When UMo2 (Cmcm) is calculated with DFT-LDA, the formation energy is 0.33 eV per atom.
We ran r²SCAN on B2 PuS and found that its formation energy is -2.03 eV per atom. In the lab, PuS (Fm-3m) shows a formation enthalpy of -105 kcal/mol, or -2.2766 eV/atom (298 K).
We ran optPBE-vdW on MgAgZn2Se4 (#1) (remark: doubtful: it includes the strain energy of another functional's geometry) and found that its formation energy is -0.62 eV per atom.
We ran RPA@PBEsol on FeMn (Pmma) (remark: doubtful: it includes the strain energy of another functional's geometry) and found that its formation energy is 0.08 eV per atom.
We ran r2SCAN-L on Ca4RhAl3 (Pmm2) (remark: doubtful: it includes the strain energy of another functional's geometry) and found that its formation energy is -0.36 eV per atom.
We ran DFT-LDA on SnIn2GeP4 (Fmm2) (remark: doubtful: it includes the strain energy of another functional's geometry) and found that its formation energy is -0.01 eV per atom.
When Cs3Rb2CuSbAs (#160) is calculated with PBEsol+D3(BJ) (remark: doubtful: it includes the strain energy of another functional's geometry), the formation energy is -0.35 eV per atom.
We ran rev-vdW-DF2 on V2Zr2Se7Te (#6) and found that its formation energy is -0.93 eV per atom.
When AuAsTe (C2/c) is calculated with GGA-PBEsol (remark: doubtful: it relaxed to a cell whose proportions differ from the given one's by over 8%), the formation energy is -0.05 eV per atom.
When Ba2TlNbO6 (#87) is calculated with GGA-PBEsol, the formation energy is -2.45 eV per atom.
When MgIrZn2O6 (#146) is calculated with MACE-MPA-0 (machine-learned potential), the formation energy is -1.45 eV per atom.
When TiSe3 (#63) is calculated with vdW-DF3-opt1, the formation energy is -0.87 eV per atom.
When Ba3TaTi2O9 (P-3m1) is calculated with r²SCAN, the formation energy is -3.41 eV per atom.
When PbSiC2 (R3m) is calculated with HSE (remark: doubtful: it includes the strain energy of another functional's geometry), the formation energy is 1.03 eV per atom.
When V2Ir (#227) is calculated with optB88-vdW (remark: doubtful: it includes the strain energy of another functional's geometry), the formation energy is -0.32 eV per atom.
We ran GGA-PBEsol on Ag2ZnSiSSe3 (#9) and found that its formation energy is -0.36 eV per atom.
We ran MS0 on Nb5Ag3 (#35) (remark: doubtful: it includes the strain energy of another functional's geometry) and found that its formation energy is 0.08 eV per atom.
When URhGa5 (#123) is calculated with DFT-LDA, the formation energy is -0.43 eV per atom.
We ran SevenNet-l3i5 (machine-learned potential) on FeCoMnNi (#10) (remark: not the ground state) and found that its formation energy is -0.01 eV per atom.
When Cu3BiS4 (#121) is calculated with GGA-PBEsol, the formation energy is -0.25 eV per atom.
When Li3PO4 (#121) is calculated with RPA@r2SCAN (remark: doubtful: it includes the strain energy of another functional's geometry), the formation energy is -2.59 eV per atom. Experimentally, Li3PO4 (phase not stated) has a formation enthalpy of -2095.8 kJ/mol (298.15 K).
We ran OFR2 on BaMnO3 (#164) (remark: not the ground state; doubtful: it includes the strain energy of another functional's geometry) and found that its formation energy is -2.44 eV per atom.
We ran rMS-RPBEl on Mg4Pd3Zn (#166) (remark: doubtful: it includes the strain energy of another functional's geometry) and found that its formation energy is -0.57 eV per atom.
We ran SOGGA on CsRbCd2SbP (#164) and found that its formation energy is -0.26 eV per atom.
We ran SCAN+rVV10 on ordered SnS0.5Te0.5 (#38) and found that its formation energy is -0.28 eV per atom.
When Ni2SnCuIn2 (#156) is calculated with r²SCAN (remark: doubtful: it includes the strain energy of another functional's geometry), the formation energy is 0.07 eV per atom.
When HfTi2Se6 (C2/m) is calculated with r2SCAN+D3(BJ), the formation energy is -1.37 eV per atom.
We ran r²SCAN on BaVS3 (#221) and found that its formation energy is -1.52 eV per atom.
When Cd2Hg2Te3S (#1) is calculated with mBEEF, the formation energy is -0.40 eV per atom.
When Nb3SnGe5 (#5) is calculated with GGA-PBEsol, the formation energy is -0.37 eV per atom.
We ran PET-OMAD-S (machine-learned potential) on Na2GeI4 (#139) and found that its formation energy is -0.87 eV per atom.
When GeBi2Se2Te2 (#166) is calculated with WC (remark: doubtful: it includes the strain energy of another functional's geometry), the formation energy is -0.04 eV per atom.